Calculated properties

Rb2CdNp3S8 (space group Cm) / r2SCAN+rVV10 / volume per atom 31.6 Å³/atom
NiIr3 (space group C2/m) / DFT (r2SCAN) / volume per atom 13.5 Å³/atom
NaAuH3 (space group P-1) / r2SCAN+rVV10 / volume per atom 13.1 Å³/atom
GaZr4S8 (space group R-3m) / r2SCAN+rVV10 / volume per atom 22.9 Å³/atom
HfMnSi (space group I4/mmm) / DFT (r2SCAN) / volume per atom 15.4 Å³/atom
Li3MnTi2Se6 (space group P-1) / DFT (r2SCAN) / volume per atom 19.3 Å³/atom
Rb2Cd2TeSe2 (space group C2/m) / r2SCAN+rVV10 / volume per atom 34.7 Å³/atom
Ti3Co5P4 (space group Pm) / DFT (r2SCAN) / volume per atom 11.8 Å³/atom
Cs2ScTe3O12 (space group R-3m) / DFT (r2SCAN) / volume per atom 15.4 Å³/atom
Ba6Ge2NF (space group Fm-3m) / r2SCAN+rVV10 / volume per atom 31.5 Å³/atom
W2FeB2 (space group P4/mbm) / DFT (r2SCAN) / volume per atom 10.5 Å³/atom
LaIrGeO (space group P4/nmm) / DFT (r2SCAN) / volume per atom 18.5 Å³/atom
Ba5Pd2Ga (space group I4/mcm) / DFT (r2SCAN) / volume per atom 36.9 Å³/atom
K5InI6 (space group C2/m) / r2SCAN+rVV10 / volume per atom 42.8 Å³/atom
Cr2TiTe6 (space group C2/m) / r2SCAN+rVV10 / volume per atom 27.1 Å³/atom
RhBiSb (space group P2_1/c) / DFT (r2SCAN) / volume per atom 23.4 Å³/atom
Ni14ZnGa (space group Amm2) / DFT (r2SCAN) / volume per atom 10.8 Å³/atom
CuAg4 (space group I4/mmm) / DFT (r2SCAN) / volume per atom 16.1 Å³/atom
Ba6BiSe2At3 (space group C2/m) / r2SCAN+rVV10 / volume per atom 42.2 Å³/atom
Ca2H3Cl (space group P-3m1) / DFT (r2SCAN) / volume per atom 14.0 Å³/atom
Y2Rh12P7 (space group P-3) / DFT (r2SCAN) / volume per atom 14.4 Å³/atom
Cs2Hg(CO3)2 (space group C2/m) / DFT (r2SCAN) / volume per atom 18.5 Å³/atom
BaMgZn2Ga (space group Imm2) / DFT (r2SCAN) / volume per atom 23.7 Å³/atom
YAcPuO6 (space group P-31c) / r2SCAN+U / volume per atom 16.6 Å³/atom